DFT results

DFT-PBEsol predicts that yavapaiite-type BaMoP2O8 ([001] axis strained uniaxially by +1%) (remark: doubtful) has a density of states within about 0.4 eV of the Fermi energy of 0.245 states/eV per atom and a DOS spin polarization near EF of 99.31 %.